compound  system  functional  remark  result
Si(100)-(2×1):H,NH<sub>2</sub> with one of each on every dimer and all NH<sub>2</sub> along the same edge of the row  O atom (bonded to C and Al; accepting an H bond from N) of intact adsorbed AlMe2(OiPr), surface concentration Γ = 0.85 nm⁻²  r2SCAN+rVV10  -  O–C bond length 1.42 Å; O–Al bond length 1.76 Å; H···A contact length of the accepted hydrogen bond (D = N) 1.96 Å; Δz above the uppermost heavy atom of the adsorbate-free surface 1.2 Å
OH-terminated α-cristobalite SiO<sub>2</sub>(101) with 4.9 single Si-OH groups per nm²  band of the Si-O stretch of OH bonded to Si (mixed with the bend of OH bonded to Si; motion of the slab's own bonds; 5 modes per cell) at the reacting site before the step O-H* + Hf(OEt)4 → O-Hf(OEt)3* + EtOH, 1.6 nm² surface cell  r2SCAN+rVV10  such values missed their lab check in r2SCAN+rVV10  intensity-weighted band centre (harmonic) 915 cm-1; harmonic freq. (deuterated, H → D) 873 cm-1
amorphous In-Ga oxide (In:Ga = 2:1)  O atom (bonded to 3 In; 3.65 Å from the defect) at an O vacancy (charge 0; the missing O was bonded to 2 In and 1 Ga; nearest metals In at 1.7 Å, Ga at 1.9 Å, In at 2.4 Å, In at 3.4 Å and In at 3.4 Å)  r2SCAN  not checked against measurements; a learned potential made the glass; it may ionize in a larger cell; with the core hole its sign may differ  initial-state O 1s core-level binding energy shift relative to the O average in the defect-free film -0.42 eV; initial-state oxygen 1s core-electron binding energy minus that of the same atom without the defect -0.06 eV
4H-carborundum  aluminum–silicon defect pair (Al<sub>Si</sub>–Si<sub>C</sub>), lowest-energy configuration for each charge state  DD-r2SCAN  not checked against measurements  algebraically smallest eigenvalue of P<sub>ij</sub>, the elastic dipole tensor, in the +1 charge state with E<sub>F</sub> at the valence-band edge (positive if the crystal expands) -0.3 eV; middle principal elastic dipole moment at charge +1, Fermi level at VBM (sign convention: positive expands the crystal) 33.1 eV; largest elastic dipole eigenvalue at charge +1, Fermi energy at the valence-band maximum (positive if the lattice expands) 33.1 eV
the reaction Co(CH2CHCH2)(CO)3* → Co(CH2CHCH)(CO)3* + H* on Si-terminated CoSi2(111) precovered with 8.1 Cl per nm²  1.49 nm² cell  harmonic transition-state theory on r2SCAN+rVV10//rev-vdW-DF2  the same calculation in rev-vdW-DF2 missed its lab check on clean surfaces' barriers; the barrier may be too high, as the path starts above the reactants' lowest state; the layer rearranges into a higher form than its reference, and a lower one may exist; may be too fast, as any rise to the separated fragments isn't counted  log10 γ (reaction probability per gas-phase collision with the surface, no blocking by the layer, 300 °C) -19.3
indium zinc oxide (amorphous, 1 In per 2 Zn)  Zn atom (bonded to 4 O; 2.69 Å from the defect) at an O vacancy with one H 2.5 Å away (charge -1; as H on metal; the missing O was bonded to 1 In and 3 Zn; the metals nearest to the vacant site are In at 1.6 Å, Zn at 1.8 Å, Zn at 1.8 Å, Zn at 2.1 Å and In at 3.4 Å)  r2SCAN  such values missed their lab check; a learned potential made the glass; it may ionize in a larger cell; metals trap two of the electrons, and in HSE06 such forms are almost never as stable as charge +1  nuclear quadrupole coupling constant C_Q of ⁶⁷Zn -13.5 MHz; quadrupole asymmetry parameter η 0.64
Sn substituting for W at the (211) twin boundary in C11b WSi2  substituting on the most open W site, one solute atom per 0.85 nm²  r2SCAN  not checked against measurements  energy change on moving the solute from a substitutional site in bulk WSi<sub>2</sub> to the segregation site -1.29 eV
clean AlN(11-20)  reaction N2H4(g) → N2H3* + H* (dissociative adsorption; N2H3 goes to the Al atom and H to the N atom) at two bonded surface atoms (bare Al and bare N), 1.07 nm² cell  rev-vdW-DF2//r2SCAN+rVV10  r2SCAN+rVV10 missed its lab check on barriers  activation energy from the adsorbed state 1.69 eV; ΔE<sub>TS</sub> (vs. separated reactants) -0.73 eV; E<sub>a</sub>,rev 1.15 eV